Computed values

formula	symmetry	method	volume [Å³/atom]
tetragonal AgCdZr₄	No. 123	MACE-MPA-0 (machine-learned potential)	22.0
triclinic Nb₂Ta₂V	No. 2	optPBE-vdW	17.4